Calculated properties

low-density a-InGaZnO4 (ρ = 5.24 g/cm³), O atom (bonded to 1 In, 1 Ga and 1 Zn; 1.95 Å from the defect) at interstitial H (charge -1; as a hydroxyl; nearest metals In at 2.4 Å, In at 2.5 Å, Zn at 2.6 Å, Zn at 2.8 Å and Ga at 3.1 Å) | r2SCAN (remark: not checked against measurements; a learned potential made the glass; metals trap two of the electrons, and in HSE06 such forms are almost never as stable as charge +1; includes a lasting rearrangement of the glass; without the cell's charged background, about 0.2 eV higher per unit of positive charge; with the core hole its sign may differ) | initial-state O 1s core-level shift (CLS) from the mean O binding energy in the defect-free film: -0.67 eV | initial-state O 1s core-level binding energy shift relative to the same atom in the defect-free structure: -0.43 eV